We ran r2SCAN on O-site P in bixbyite In2O3 (Ia-3) (in the q = +1 charge state) (remark: such values missed their lab check, which had only other elements) and found that its defect-induced change in the 3d binding energy of one indium atom 2.3 Å from the center of the defect (initial-state model, relative to the perfect crystal) is 0.65 eV, its initial-state In 3d ΔBE referenced to the defect-free host (1 atom, distance to defect center 2.5 Å, algebraic minimum over 2 nonequivalent sites at that distance) is 0.28 eV, its initial-state chemical shift of the indium 3d binding energy, referenced to the perfect lattice, for the atom with the higher value of 2 distinct kinds lying 2.5 Å from the centre of the defect is 0.40 eV, its initial-state In 3d core-level shift (CLS, binding-energy scale) from the perfect lattice for one atom in the shell 3.3 Å from the defect center, ranked 3rd of the shell's 3 site classes by decreasing value is 0.34 eV, its indium 3d initial-state chemical shift in binding energy, referenced to the perfect lattice, for the atom with the 2nd highest value among 3 distinct kinds lying 3.3 Å from the centre of the defect is 0.41 eV and its initial-state ΔE_B(In 3d), defective minus perfect crystal, for a single atom 3.3 Å from the defect centre (highest signed value of 3 site types there) is 0.77 eV.